Computed values

| Compound | Space group | Case | Theory | Remark | Result |
|---|---|---|---|---|---|
| gaseous CoCl2(NCMe) | - | name: (acetonitrile)dichlorocobalt | ωB97M-V//ωB97X-D3(BJ) | not checked against measurements; the ion may have a lower form | adiabatic electron affinity (AEA) with the anion as a loose complex of fragments 2.12 eV |
| Mo | Im-3m | Cr randomly substituted for Mo, 6.0 per 100 lattice sites, begun with parallel moments, atoms at rest, averaged over directions | r2SCAN + Kubo-Greenwood on PBEsol geometries | the extrapolation to zero broadening is over 20% unsure; some moments ended antiparallel, which may not be the lowest order; this functional tends to overestimate metals' moments | residual resistivity ρ_↑ of the spin channel parallel to the initial magnetic moments 3.2 uOhm cm; spin-down residual resistivity (spin antiparallel to the initial moments) 2.2 uOhm cm |
| oxygen interstitial close to the amorphous HfO2/amorphous Al2O3 interface | - | 1.7 Å into the amorphous Al2O3 from interface 1, bonded to 2 Al + 1 Hf at charge +2, bonded to 3 Al at charge -2 | HSE06 | one site in one model; includes a wider rearrangement of the stack; its depth differs with its charge; this method missed its lab check | E(0/-2) − E_V, with E_V of amorphous HfO2 2.09 eV; trap level (0/-2) below E_C of a-HfO2 3.46 eV; E(0/-2) − E_V, with E_V of amorphous Al2O3 2.18 eV; trap level (0/-2) below E_C of a-Al2O3 3.26 eV |
| amorphous GaZnO_x (Ga/Zn = 2/1) | - | O atom (bonded to 2 Ga and 1 Zn; 3.89 Å from the defect) at interstitial H (charge +1; as a hydroxyl; nearest metals Ga at 2.4 Å, Ga at 2.6 Å, Zn at 2.6 Å, Ga at 2.6 Å and Zn at 3.2 Å) | r2SCAN | not checked against measurements; a learned potential made the glass; without the cell's charged background, about 0.2 eV higher per unit of positive charge; with the core hole its sign may differ | O 1s binding energy shift in the initial-state approximation, relative to the O mean in the pristine film -0.33 eV; initial-state chemical shift of the O 1s XPS binding energy from the same atom's defect-free value -0.01 eV |
| In-Ga-Zn oxide (amorphous, 1:4:1 metal atomic ratio) | - | Ga atom (bonded to 4 O; 2.57 Å from the defect) at interstitial H (charge -1; as a hydroxyl; nearest metals Zn at 2.4 Å, Ga at 2.5 Å, Zn at 2.6 Å, Ga at 2.6 Å and In at 3.1 Å) | HSE06 on r2SCAN geometries | such values missed their lab check; a learned potential made the glass; metals trap two of the electrons, and in HSE06 such forms are almost never as stable as charge +1; includes a lasting rearrangement of the glass; the sign means little, as η is near 1 | NQCC C_Q for Ga-71 17.1 MHz |
| a-SiO2 (free OH areal density 1.4 nm⁻²) | - | one impact of a neutral 25 eV Kr atom, incident along the normal, on a line that passes 0.34 Å from O 0.6 Å below the top and 1.46 Å from Si 1.2 Å below the top, slab at 0 K, at the moment of the greatest force on the projectile | r2SCAN+rVV10 on r2SCAN geometries | not checked against measurements; one trajectory, not a mean; a learned potential made the glass | E_pot relative to the resting slab plus the isolated projectile 5.88 eV |
| BN | P63/mmc | layered hexagonal structure, in tension along [10-10], other stresses relaxed | optB88-vdW | the same calculation in r2SCAN+rVV10 missed its lab check | ideal tensile strength (first maximum of the true stress) 85.0 GPa |
| Si(100)-(2×1), with one I on each dimer atom | - | etch step (*Si)2(*SiI)SiI → the surface without it + SiI2(g) (SiI2 leaving, with its neighbour's I), 1.18 nm² cell | rev-vdW-DF2//r2SCAN+rVV10 | r2SCAN+rVV10 missed its lab check on desorption; a ligand bridges two atoms, which the equation doesn't show; for the first to leave a perfect terrace; includes the strain of a crowded layer | reaction energy to the separated products 4.38 eV |
| reaction Ni(CO)4(g) + Al(CH3)3(g) → NiAl(s) + 3/2 C2H6(g) + 4 CO(g) | - | - | ωB97M(2) with measured sublimation enthalpies and rev-vdW-DF2's formation energy of the solid | the same calculation in ωB97M-V missed its lab check | ΔH_rxn(298 K) 2.00 eV |
| gas-phase protolysis Ni(CH2CHCH2)Cp + PH3 → Ni(CH2CHCH2)(PH2) + CpH | - | - | PW6B95-D3(BJ)//ωB97X-D3(BJ) | the same calculation in ωB97M-V missed its lab check on transition metals' reaction enthalpies | ΔH_r(T = 298 K) 135.5 kJ mol⁻¹ |
| hydrogen-passivated Si0.5Ge0.5(100)-2×1 surface (one H on each dimer atom) | - | Cl atom (bonded to Ta; Cl-Ta 2.34 Å; one of 4 alike) of intact adsorbed TaCl5, coverage 0.82 per nm² | HSE06 ΔSCF on r2SCAN+rVV10 geometries | not checked against measurements; one random arrangement of the alloy | E_B(Cl 2p3/2) minus mean E_B of the 5 Cl bonded to Ta in gaseous TaCl5 -2.35 eV |
| amorphous InZnO_x (In/Zn = 1/2) | - | Zn atom (bonded to 5 O at 2.01 to 2.22 Å), defect-free, quenched sample 5 | HSE06 on r2SCAN geometries | such values missed their lab check; a learned potential made the glass | ⁶⁷Zn quadrupolar coupling constant C_Q 24.3 MHz |